DFT-PBE gives Hf₂ZrC₃(001) (space group Immm, No. 71) (19.5 Å thin film) (remark: doubtful: it includes the strain energy of another functional's geometry) an E_surf of 3.65 J/m2. PET-MAD-S 1.6 (machine-learned potential) predicts that the (110) surface of alpha-MoSi2 (space group I4/mmm) (9.0 Å film) has an E_surf of 2.19 J/m2. DFT-PBEsol predicts that Fe₃Sn(0001) (space group P6₃/mmc, No. 194) (4.3 Å thin film) has an E_surf of 1.62 J/m2. PET-OMat-S (machine-learned potential) predicts that CsCl-type AlRu(110) (10.5 Å thin film) has an E_surf of 2.11 J/m2. DFT-PBE gives Sr₂ZrTiO₆(100) (space group I4/m, No. 87) (8.5 Å thin film) an E_surf of 0.97 J/m2. MACE-MPA-0 (machine-learned potential) gives the (110) surface of Si2N2O (space group Cmc21) (14.0 Å film) an E_surf of 1.80 J/m2. PET-OMat-S (machine-learned potential) predicts that α-manganese(II) telluride(10-10) (3.7 Å thin film) (remark: not the ground state) has an E_surf of 0.44 J/m2. PET-MAD-S 1.6 (machine-learned potential) predicts that Cd₃Se₂S(100) (space group Imm2, No. 44) (8.6 Å thin film) has an E_surf of 0.38 J/m2. DFT-PBE gives the (100) surface of Y2AlSi2 (space group Immm) (6.1 Å film) (remark: doubtful: it includes the strain energy of another functional's geometry) an E_surf of 1.41 J/m2. DFT (r2SCAN) predicts that tetragonal cesium superoxide(100) (8.9 Å thin film) (remark: doubtful: it includes the strain energy of another functional's geometry) has an E_surf of 0.23 J/m2. MACE-MPA-0+D3(BJ) (machine-learned potential) gives the (110) surface of CsTlClI (space group P4mm) (10.2 Å film) an E_surf of 0.17 J/m2. WC predicts that the (110) face of K₂Se₃ (potassium triselenide) (space group Cmc2₁, No. 36) (17.9 Å thin film) (remark: doubtful: it includes the strain energy of another functional's geometry) has an E_surf of 0.21 J/m2. MEAM (force field) gives PtCu(110) (space group P4mm, No. 99) (3.9 Å thin film) an E_surf of 1.80 J/m2. DFT-PBEsol gives Pt₃Pd₂(10-11) (space group R-3m, No. 166) (9.5 Å thin film) an E_surf of 2.12 J/m2. DFT (LDA) gives the (11-20) surface of KTiSe2 (space group R3m) (3.7 Å film) (remark: doubtful: it includes the strain energy of another functional's geometry) an E_surf of 0.38 J/m2. DFT (LDA) predicts that CoNiGeSi(110) (space group Pmm2, No. 25) (8.9 Å thin film) (remark: doubtful: it includes the strain energy of another functional's geometry) has an E_surf of 1.37 J/m2. PET-OMAD-S (machine-learned potential) gives the (11-20) surface of WC-type NbN (space group P-6m2) (8.8 Å film) an E_surf of 2.82 J/m2. DFT (r2SCAN) predicts that the (010) surface of M'-LuTaO4 (space group P2/c) (5.4 Å film) (remark: doubtful: it includes the strain energy of another functional's geometry) has an E_surf of 0.74 J/m2. PET-OMat-S (machine-learned potential) gives Hf₂N₂Se(10-11) (space group P-3m1, No. 164) (8.4 Å thin film) an E_surf of 1.69 J/m2. DFT-PBEsol gives the (001) surface of MgO (space group Fm-3m) (4.2 Å film) an E_surf of 1.02 J/m2. Experimentally, it has a surface energy of 1.2 J/m² ((001) face, extrapolated to 0 K). PBE+D3(BJ) gives CuPt-type InAlP₂(11-20) (6.0 Å thin film) (remark: doubtful: it includes the strain energy of another functional's geometry) an E_surf of 0.97 J/m2. DFT-PBEsol gives In₂PSb(11-20) (space group R3m, No. 160) (8.8 Å thin film) an E_surf of 0.44 J/m2. DFT-PBE gives rock-salt indium(III) arsenide(001) (space group Fm-3m, No. 225) (17.3 Å thin film) an E_surf of 0.30 J/m2. Measurements on InAs (F-43m) find a surface energy of 0.43 J/m² (single crystal, (110) face, indentation). DFT-PBEsol gives the (11-20) surface of GaAl2AsSb2 (space group P3m1) (8.6 Å film) (remark: doubtful: it includes the strain energy of another functional's geometry) an E_surf of 0.63 J/m2.